Compound; Symmetry; System; Theory; Mean transverse strain [%]
BeZnS2; P3m1, No. 156; +2% uniaxial deformation along [0001]; PBEsol; -0.432
β-cristobalite SiO2; I-42d, No. 122; +1% uniaxial deformation along [001]; PBEsol; -0.325